Computed values

According to MACE-MPA-0 (machine-learned potential), Co3Pt7 [C2/m] has a lowest q = 0 optical phonon frequency ν_opt (minus sign if imaginary) of 66.50 cm-1.